At the DFT-r2SCAN level, LiSrB3S6 in Cc shows a mean Bader charge (Li) of 0.90 e, a mean Bader charge (Sr) of 1.59 e, a mean Bader charge (B) of 1.78 e and a mean Bader charge (S) of -1.31 e.